## orthorhombic ZnCdS₂ [Pmc2₁, no. 26]
mBEEF results
remark: doubtful: it includes the strain energy of another functional's geometry
energy of mixing from CdS and ZnS in the P63mc structure: 14.77 meV/atom